When a surface Ru atom (bonded to 6 Al and 4 Ru, and to C and O of the adsorbate; 0.1 Å above the adsorbate-free surface's top heavy atom) beside intact adsorbed acetic acid on bare, unpassivated (110) RuAl (surface coverage 1.00 nm⁻²) is calculated with PBEsol ΔSCF on r²SCAN+rVV10 geometries (remark: its lab check passed, but had no case like this), the Ru 3d5/2 chemical shift referenced to the substrate's own Ru 3d5/2 line is 0.43 eV.